Calculated properties

When CdGa4Se7 [C2/c] is calculated with rMS-RPBEl, the calculated minimum direct band gap is 0.355 eV. When Sn2TiS4Se2 [P3m1] is calculated with r2SCANh, the calculated minimum direct band gap is 1.094 eV.